DFT results

[r2SCAN meta-GGA] BaSrZn2O2Se2 [#156]: largest squared electromechanical coupling factor for thickness-shear vibration = 4.2 %, maximum e31,f = 0.40 C/m², maximum harvesting FOM (e31,f)²/(ε_0ε_r) = 1.6 GPa
[r2SCAN+rVV10] barium lanthanum silver selenide (Ba2LaAg5Se6) [#12]: E above hull = 0.0 meV atom⁻¹, atomization energy per atom = 4.12 eV atom⁻¹, crystal density = 6.52 g/cm3
[r2SCAN+SOC] Ag2GaAlO4 [I-4], holes (remark: The undoped crystal's own electrons and holes change the coefficient by 10 μV/K or more up to 10¹⁸ per cm³ at 600 K and up to 10¹⁹ at 900 K, and the second set's often at heavier doping and lower temperature too. Those values, of which some even have their sign reversed, hang on the gap, and on giving electrons and holes the same relaxation time. r2SCAN usually makes a gap too narrow. HSE06 gives these bands a gap of 1.95 eV): Seebeck coefficient at 600 K and a carrier concentration of 1e+18 cm⁻³ = 690 μV K⁻¹, Seebeck coefficient at 600 K and a carrier concentration of 1e+19 cm⁻³ = 632 μV K⁻¹, Seebeck coefficient at 600 K and a carrier concentration of 1e+20 cm⁻³ = 435 μV K⁻¹, Seebeck coefficient at 600 K and a carrier concentration of 1e+21 cm⁻³ = 237 μV K⁻¹
[r2SCAN meta-GGA] SrCdB2O5 [#15]: vibrational Helmholtz energy A_vib at 50 K = 92 meV atom⁻¹, vibrational Helmholtz energy A_vib at 100 K = 91 meV atom⁻¹, vibrational Helmholtz energy A_vib at 200 K = 81 meV atom⁻¹, vibrational Helmholtz energy A_vib at 298 K = 65 meV atom⁻¹, vibrational Helmholtz energy A_vib at 600 K = -15 meV atom⁻¹, vibrational Helmholtz energy A_vib at 1000 K = -173 meV atom⁻¹
[r2SCAN meta-GGA] lanthanum indium iridium oxide (LaInIrO6) [#163] (remark: has imaginary modes): frequency of the most unstable phonon mode = -14 cm-1, upper limit of the phonon spectrum = 719 cm-1
[r2SCAN meta-GGA] bismuth zinc indium sulfide (BiZnInS4) [#74]: centroid of the Bi-projected phonon DOS = 82 cm-1, centroid of the Zn-projected phonon DOS = 125 cm-1, centroid of the In-projected phonon DOS = 108 cm-1, centroid of the S-projected phonon DOS = 225 cm-1
[r2SCAN+U and HSE06] Cr(SO4)F [#15]: electronic part of the relative permittivity (εel) = 2.98, phonon contribution to the static permittivity = 3.50, RI = 1.73, birefringence Δn = 0.077, optical reflectivity at photon energies below Eg = 0.071, electronic polarisability = 7.61 Å³ per formula unit
[r2SCAN meta-GGA] mercury beryllium sulfide (HgBeS2) [#8]: elastic stiffness C44 = 39.6 GPa, elastic stiffness C55 = 33.2 GPa, elastic stiffness C66 = 23.6 GPa, elastic stiffness C15 = 0.5 GPa, elastic stiffness C25 = 5.9 GPa, elastic stiffness C35 = -12.0 GPa